a-InGaZnO4 (cooling rate 3 K/ps), Ga atom (bonded to 4 O at 1.80 to 1.87 Å), defect-free, quenched sample 5 by HSE06 on r2SCAN geometries (remark: such values missed their lab check; a learned potential made the glass) → C_Q (e²qQ/h) of ⁷¹Ga 18.1 MHz
amorphous indium gallium oxide with an atomic In:Ga ratio of 2:1, Ga atom (bonded to 4 O; to 5 O without the defect; 2.10 Å from the defect) at an O vacancy holding one H (charge +1; as H on metal; the missing O was bonded to 3 In and 1 Ga; nearest metals In at 2.1 Å, Ga at 2.1 Å, In at 2.4 Å, In at 2.6 Å and In at 3.3 Å) by LAK on r2SCAN geometries (remark: such values missed their lab check; a learned potential made the glass) → C_Q (e²qQ/h) of ⁷¹Ga 22.4 MHz
amorphous Ga-Zn oxide (Ga:Zn = 5:1), Ga atom (bonded to 4 O; 3.97 Å from the defect) at an O vacancy holding two H (charge +2; as one H on metal and a hydroxyl; the missing O was bonded to 3 Ga; nearest metals Ga at 1.8 Å, Ga at 1.9 Å, Ga at 2.2 Å, Ga at 3.4 Å and Ga at 3.7 Å) by HSE06 on r2SCAN geometries (remark: such values missed their lab check; a learned potential made the glass) → C_Q (e²qQ/h) of ⁷¹Ga -16.1 MHz
amorphous form of Ga2O3, Ga atom (neighbours O at 1.92, 1.97, 1.97, 1.99 and 2.05 Å; H at 1.72 Å; nearest metal Ga at 2.69 Å; 1.72 Å from the defect) at interstitial H (charge -1; as H on metal; nearest metals Ga at 1.7 Å, Ga at 1.8 Å, Ga at 2.6 Å, Ga at 3.2 Å and Ga at 3.4 Å) by r2SCAN meta-GGA (remark: such values missed their lab check; a learned potential made the glass; usually not the lowest form at this charge) → C_Q (e²qQ/h) of ⁷¹Ga 6.5 MHz, quadrupolar asymmetry 0.72